First-principles data

Mn3Co4Ru2Bi3 (Imm2) by HSE06 => V/N 16 Å³ per atom
Ta3Pd (Cmmm) by LDA => density of states within about 0.2 eV of the Fermi energy 0.895 states/eV per atom, average electron speed at the Fermi level 4.377 10⁵ m/s, Hill-averaged shear modulus G_H 69.20 GPa, isotropic Young's modulus in the Voigt–Reuss–Hill (VRH) scheme 188.4 GPa, polycrystalline Poisson's ratio ν (Hill average) 0.361, longitudinal sound velocity v_l (polycrystalline) 4.397 km s⁻¹
Sr2As2O2TeSe2 (C2/m) by DD-r²SCANH+SOC => computed band gap 1.1 eV
TiTa2N (P4/nmm) by r²SCAN => 300 K lattice-scattering resistivity in the basal plane 21.46 micro-ohm cm, c-axis ρ_e-ph at 300 K 70.37 micro-ohm cm, EPC constant λ 0.495, electron MFP at 300 K 4.749 nm
YScPdAg (Amm2) by r²SCAN => mass density 6.720 g/cm^3, average nearest-neighbor distance 2.840 Å, unit cell dimension a 4.650 Å, length of lattice vector b 3.583 Å, unit-cell parameter c 10.33 Å, average nearest-neighbor distance at the 9-coordinate Ag site 2.940 Å
Pt4Ge4Te3S (R3) by r²SCAN+SOC => E_form -0.5 eV atom⁻¹
Ca2MgN6C6O6 (R-3) by optB88-vdW => V/N 10 Å³ per atom
NiSi (P4/nmm) by r²SCAN => mass density 6.347 g/cm^3, average nearest-neighbor distance 2.331 Å, unit cell dimension a 3.119 Å, unit-cell parameter c 4.668 Å, average nearest-neighbor distance at the 6-coordinate Ni site 2.360 Å; vs expt.: NiSi (B31 (MnP type), Pnma): density = 5.86 g/cm³
Sr2Ge4Sb3As (Cm) by PBEsol => average first-shell bond length around the Ge site 2.847 Å
Pt5Ge (C2/m) by r²SCAN (remark: without LO-TO splitting) => highest Γ-point phonon frequency 246 cm⁻¹
Fe5Al4Si (P4/mmm), biaxially strained by -1.5% in the (110) plane by HSE06 (remark: doubtful: it relaxed to a cell whose proportions differ from the given one's by over 8%) => net magnetization 0.5 μ_B/atom
Hf5Ni3 (P4/mmm) by r²SCAN => V/N 17 Å³ per atom